polar orthorhombic (Pca21) HfO2 with Si on 6.25% of the cation sites and Sn on 6.25% of the cation sites, stress-free, one quasi-random Hf28Si2Sn2O64 cell, uniform polarization reversal with oxygen crossing the cation planes, through Pbcm by r²SCAN+rVV10 (remark: the polar phase is strongly distorted) => mean anion travel with respect to the cation sublattice 0.904 Å, path-averaged dynamical charge of the anion -2.04 e
polar orthorhombic (Pca21) HfO2 with Al on 12.5% of the cation sites and compensating vacancies on 3.12% of the O sites, Hf28Al4O62 SQS (one configuration), (111) film strained biaxially by -2%, collective polarization reversal, anions crossing the cation planes, Pbcm-mediated by r²SCAN+rVV10 (remark: a more distorted form of the stress-free polar phase is lower) => mean anion travel with respect to the cation sublattice 0.829 Å, path-averaged dynamical charge of the anion -2.03 e
polar orthorhombic (Pca21) Hf0.5Zr0.5O2 with Ba on 3.12% of the cation sites and compensating vacancies on 1.56% of the O sites, ε = 0% (biaxial), (001) film, Zr16Hf15BaO63 SQS supercell, uniform P reversal, spacer and polar layers trading places by r²SCAN+rVV10 => mean anion travel with respect to the cation sublattice 0.536 Å, path-averaged dynamical charge of the anion -1.96 e
Pca21 HfO2 with S replacing 3.12% of the anions, zero stress, Hf32O62S2 supercell, homogeneous switching with the polar and spacer layers exchanging roles by r²SCAN+rVV10 => mean anion travel with respect to the cation sublattice 0.592 Å, path-averaged dynamical charge of the anion -1.94 e
Hf0.5Zr0.5O2 (polar orthorhombic, No. 29) doped with Y on 12.5% of cation sites and F on 6.25% of anion sites, stress-free, one Hf14Zr14Y4O60F4 SQS, homogeneous ferroelectric reversal along the tetragonal-mediated path by r²SCAN+rVV10 (remark: the tetragonal structure is distorted) => mean anion travel with respect to the cation sublattice 0.550 Å, path-averaged dynamical charge of the anion -1.82 e
wurtzite GaN with Lu on 33.3% of the cation sites, (0001) film at +1% biaxial strain, one quasi-random Ga32Lu16N48 cell, uniform polarization reversal through the layered hexagonal structure by r²SCAN+rVV10 => mean anion travel with respect to the cation sublattice 1.120 Å, path-averaged dynamical charge of the anion -3.06 e
Pca21-phase ZrO2 doped with 6.25% La and 6.25% Sc (cation-site basis) and containing 3.12% compensating O vacancies (O-site basis), fully relaxed, one Zr28La2Sc2O62 SQS, uniform shift-across (SA) switching path through Pbcm, O passing through the cation planes by r²SCAN+rVV10 (remark: a more distorted form of the stress-free polar phase is lower) => mean anion travel with respect to the cation sublattice 0.752 Å, path-averaged dynamical charge of the anion -2.01 e
wurtzite GaN doped with 16.7% In on the cation sites, (0001) film, 0% biaxial strain, Ga40In8N48 SQS cell, homogeneous polarization switching via the h-BN-like structure by r²SCAN+rVV10 => mean anion travel with respect to the cation sublattice 1.291 Å, path-averaged dynamical charge of the anion -2.97 e
Hf0.5Zr0.5O2:(La,Ta) in the polar Pca2₁ phase, on 6.25% and 6.25% of cation sites respectively, Hf14Zr14La2Ta2O64 SQS (one configuration), (001) film strained biaxially by 0%, collective polarization reversal, anions crossing the cation planes, Pbcm-mediated by r²SCAN+rVV10 => mean anion travel with respect to the cation sublattice 0.719 Å, path-averaged dynamical charge of the anion -2.03 e
polar orthorhombic (Pca21) ZrO2 with Ce on 6.25% of the cation sites, (111) film at +1% biaxial strain, one quasi-random Zr30Ce2O64 cell, uniform polarization reversal through the tetragonal structure by r²SCAN+rVV10 => mean anion travel with respect to the cation sublattice 0.536 Å, path-averaged dynamical charge of the anion -1.96 e
ZrO2:N,Cl in the polar Pca21 orthorhombic phase, 1.56% N and 1.56% Cl anion-site substitution, polarization flipped uniformly in a stress-free Zr32O62NCl cell, Pbcm route with oxygen moving to the other side of the cation planes by r²SCAN+rVV10 => mean anion travel with respect to the cation sublattice 0.685 Å, path-averaged dynamical charge of the anion -2.01 e
wurtzite AlN co-doped with Ga (4.17% of cation sites) and La (4.17% of cation sites), no applied stress, one quasirandom Al44Ga2La2N48 supercell, single-domain homogeneous reversal by way of the h-BN-type structure by r²SCAN+rVV10 => mean anion travel with respect to the cation sublattice 1.193 Å, path-averaged dynamical charge of the anion -2.96 e
polar orthorhombic (Pca21) ZrO2 with Ga on 6.25% of the cation sites and compensating vacancies on 1.56% of the O sites, ε = +1% (biaxial), (111) film, Zr30Ga2O63 SQS supercell, uniform P reversal, spacer and polar layers trading places by r²SCAN+rVV10 => mean anion travel with respect to the cation sublattice 0.449 Å, path-averaged dynamical charge of the anion -1.96 e
polar orthorhombic (Pca21) HfO2 with Tm on 6.25% of the cation sites and compensating vacancies on 1.56% of the O sites, fully relaxed, one Hf30Tm2O63 SQS, uniform shift-across (SA) switching path through Pbcm, O passing through the cation planes by r²SCAN+rVV10 => mean anion travel with respect to the cation sublattice 0.701 Å, path-averaged dynamical charge of the anion -2.03 e
wurtzite AlN co-doped with Sr (25% of cation sites) and Zr (25% of cation sites), no applied stress, one quasirandom Al24Sr12Zr12N48 supercell, single-domain homogeneous reversal by way of the h-BN-type structure by r²SCAN+rVV10 => mean anion travel with respect to the cation sublattice 1.061 Å, path-averaged dynamical charge of the anion -3.06 e
polar orthorhombic (Pca21) Hf0.5Zr0.5O2, (011) film at -3% biaxial strain, one quasi-random Hf16Zr16O64 cell, uniform polarization reversal through the tetragonal structure by r²SCAN+rVV10 => mean anion travel with respect to the cation sublattice 0.605 Å, path-averaged dynamical charge of the anion -2.00 e